Computed values

According to r2SCAN+rVV10, a freestanding (112)-oriented tetragonal ZrO2 (P42/nmc) thin film with a thickness of 8 cation layers (indexed with a = 3.6 Å, b = 3.6 Å, c = 5.2 Å, no adsorbates) (remark: not checked against measurements; it may have no barrier to the lower form; only metastable) has a CN_eff (cation layer 2 from the surface, two-face average) of 6.0.